At the HSE06 level, LiNbO3-type lithium tantalate shows a computed band gap E$_g$ of 5.43 eV. Experiment gives LiTaO3 (R3c) a band gap of 4.8 eV.

According to r2SCAN+rVV10, tin disulfide (Fd$\bar{3}$m, #227) has a formation energy per atom of -0.52 eV/atom. Experimentally, SnS2 (P-3m1) has a formation enthalpy of -167 kJ/mol (298 K).

According to the study of adsorption in HSE06+D4 (starting from r2SCAN's structures), the (010) surface of LiAg$_3$Au$_3$ (Cmmm, #65) has a ΔE$_{ads}$(HCOO) at the HSE06-D4 level of -1.11 eV.

According to r2SCAN+rVV10, the (100) surface of AgMg$_2$GaS$_4$ (Pmn2$_1$, #31) has a surface energy per unit area of 0.67 J/m^2.